According to DFT-r2SCAN, AgBiOSe in P4/nmm, tetragonal has an enthalpy of formation of -0.71 eV atom⁻¹. At the DFT-PBEsol level, CaBePH in P3m1, trigonal shows an enthalpy of formation of -0.82 eV atom⁻¹. At the SevenNet-0+D3(BJ) (machine-learned potential) level, ordered Cs$_{0.5}$K$_{0.5}$HCl$_2$ in I422, tetragonal shows an enthalpy of formation of -1.42 eV atom⁻¹. At the DFT-HSE06 level, CsRbLi4F6 in Cmmm (remark: doubtful: it includes the strain energy of another functional's geometry) shows an enthalpy of formation of -2.90 eV atom⁻¹. At the DFT-r2SCAN level, Ge$_2$BiAsTe$_5$ in Cm, monoclinic shows an enthalpy of formation of -0.03 eV atom⁻¹. According to DFT-HSE06, CaCu$_2$Al$_3$ in P6/mmm, hexagonal (remark: doubtful: it includes the strain energy of another functional's geometry) has an enthalpy of formation of -0.33 eV atom⁻¹. According to N12, RhAuAg$_4$ in Pmmm, orthorhombic has an enthalpy of formation of 0.10 eV atom⁻¹. According to DFT (LDA), Au$_2$AgGa$_2$ in P$\bar{3}$m1, trigonal has an enthalpy of formation of -0.16 eV atom⁻¹. At the DFT-PBEsol level, BaLaZn$_2$Ge$_2$ in P$\bar{3}$m1, trigonal shows an enthalpy of formation of -0.61 eV atom⁻¹. According to SevenNet-l3i5 (machine-learned potential), VWCN in R$\bar{3}$m, rhombohedral has an enthalpy of formation of -0.30 eV atom⁻¹. At the DFT (LDA) level, TiNiSi$_4$ in P4/mmm, tetragonal (remark: doubtful: it includes the strain energy of another functional's geometry) shows an enthalpy of formation of -0.45 eV atom⁻¹. At the r2SCAN+D3(BJ) level, RbKLi2S2 in P4mm (remark: doubtful: it includes the strain energy of another functional's geometry) shows an enthalpy of formation of -1.48 eV atom⁻¹.